We ran LAK on r²SCAN geometries on a Ga atom (bonded to 4 O; 3.08 Å from the defect) at interstitial H (charge -1; as a hydroxyl; nearest metals In at 2.5 Å, In at 2.5 Å, In at 2.6 Å, Zn at 2.9 Å and Ga at 3.1 Å) in amorphous InGaZnO4 (remark: such values missed their lab check; a learned potential made the glass; metals trap two of the electrons, and in HSE06 such forms are almost never as stable as charge +1; includes a lasting rearrangement of the glass) and found that its C_Q(⁷¹Ga) is 12.9 MHz.